| compound | space group | case | theory | remark | result |
|---|---|---|---|---|---|
| ScZnIn | P63mc | (11-20) surface, 6.7 Å film | GGA-PBEsol | - | density of states within about 0.2 eV of the Fermi level 0.897 states/eV per atom |
| InAg8Au2(100) | C2/m, #12 | 14.2 Å film | AM05 | - | density of states within about 0.2 eV of the Fermi level 0.267 states/eV per atom |
| CaZn4Si3 | P4/mmm | As substituting for Si (5-fold site), 16.7% As | LDA | - | density of states within about 0.4 eV of the Fermi level 0.221 states/eV per atom |
| Sn8Ge7Si | P3m1, #156 | neutral missing Sn atom (V_Sn) (site 4 of 8), 48-atom cell | r²SCAN | - | density of states within about 0.4 eV of the Fermi level 0.177 states/eV per atom |
| Cu2CdGeS3Te | Cm | (010) surface, 4.0 Å film | HSE | - | ionization energy 6.2 eV |
| NaLiS2 | I-4m2 | - | optB88-vdW | - | volume 26 Å³/atom |
| Sc4PAsBi2 | P2/m, #10 | neutral antisite Bi on the P sublattice (Bi_P), 32-atom cell | HSE | - | density of states within about 0.4 eV of the Fermi level 0.189 states/eV per atom |
| Mg2HgSnS3Te | Imm2, #44 | - | HSE | doubtful: it includes the strain energy of another functional's geometry | energy of formation -0.7 eV/atom |
| Ir5MoV4 | P4/mmm, #123 | - | PET-MAD-S 1.6 (machine-learned potential) | - | shear modulus (Hill average) 116.9 GPa; Young's modulus (Hill average) 304.2 GPa; elastic constant C11 441.9 GPa; elastic constant C12 153.2 GPa; elastic constant C13 172.9 GPa; elastic constant C33 405.1 GPa |
| AlSc3N2 | P63/mmc, #194 | N-site C (C_N), 1 in 16 | vdW-DF2 | doubtful: it includes the strain energy of another functional's geometry | substitution energy 2.4 eV |
| Cu8Au | - | (101)-oriented film, about 10 Å thick ({311} on the underlying cubic axes), with Ag for the outermost Cu | r²SCAN | - | density of states within about 0.2 eV of the Fermi level 0.285 states/eV per atom |
| Li2CoGeS4 | Pc | As substituting for S (site 1 of 4), 1 in 16 | optPBE-vdW | - | calculated gap between filled and empty levels 0.032 eV |